- CoB12S11O54 in P1: r2SCAN+rVV10 (remark: the magnetic order is undecided) net magnetic moment μ 0.01 μB per atom
- MnFe3 in P4/mmm: r²SCAN net magnetic moment μ 0.00 μB per atom
- CuCdGaS3 in I-42d: r²SCAN net magnetic moment μ 0.00 μB per atom
- Ba2PtCu in P63/mmc: vdW-DF-cx net magnetic moment μ 0.00 μB per atom
- KBa2As5 in Cmc21: r2SCAN+rVV10 net magnetic moment μ 0.00 μB per atom
- C2S in Pbam: HSE net magnetic moment μ 0.00 μB per atom
- ScTi4N6 in Cmcm: r²SCAN net magnetic moment μ 0.00 μB per atom
- K3BP2 in C2/c: r²SCAN net magnetic moment μ 0.00 μB per atom